PET-OMat-S (machine-learned potential) run on BaVMnP2 in I-4m2 finished: C44 = 44.55 GPa, Hill-averaged Poisson ratio = 0.210, vL (polycrystal) = 4.643 km s⁻¹, polycrystalline transverse sound velocity = 2.812 km s⁻¹, ΘD (elastic) = 340.3 K
PET-MAD-S 1.6 (machine-learned potential) run on CsMgBiBr6 in P-31c finished: C44 = 5.48 GPa, Hill-averaged Poisson ratio = 0.355, vL (polycrystal) = 2.437 km s⁻¹, polycrystalline transverse sound velocity = 1.156 km s⁻¹, ΘD (elastic) = 112.9 K
SOGGA run on AlCu2Nb in Fm-3m finished: C44 = 80.49 GPa, Hill-averaged Poisson ratio = 0.376, vL (polycrystal) = 5.556 km s⁻¹, polycrystalline transverse sound velocity = 2.474 km s⁻¹, ΘD (elastic) = 347.4 K
PET-OMat-S (machine-learned potential) run on Mn3Ir in I4/mmm finished: C44 = 159.2 GPa, Hill-averaged Poisson ratio = 0.208, vL (polycrystal) = 4.873 km s⁻¹, polycrystalline transverse sound velocity = 2.958 km s⁻¹, ΘD (elastic) = 417.8 K
PET-OMat-S (machine-learned potential) run on Co3Nb2NiSi4 in P-4m2 finished: C44 = 88.67 GPa, Hill-averaged Poisson ratio = 0.298, vL (polycrystal) = 6.788 km s⁻¹, polycrystalline transverse sound velocity = 3.643 km s⁻¹, ΘD (elastic) = 516.3 K
DFT-PBEsol run on Pb3S2Se4Sn3 in P-3m1 finished: C44 = 50.66 GPa, Hill-averaged Poisson ratio = 0.265, vL (polycrystal) = 3.731 km s⁻¹, polycrystalline transverse sound velocity = 2.109 km s⁻¹, ΘD (elastic) = 234.8 K
DFT-PBEsol run on IrMn8 in I4/mmm, on the lattice of IrNi8 finished: C44 = 199.7 GPa, Hill-averaged Poisson ratio = 0.285, vL (polycrystal) = 6.953 km s⁻¹, polycrystalline transverse sound velocity = 3.815 km s⁻¹, ΘD (elastic) = 571.6 K
PET-OMAD-S (machine-learned potential) run on Ba2O4Zr in I4/mmm, on the lattice of Ba2AlO4 finished: C44 = 24.47 GPa, Hill-averaged Poisson ratio = 0.366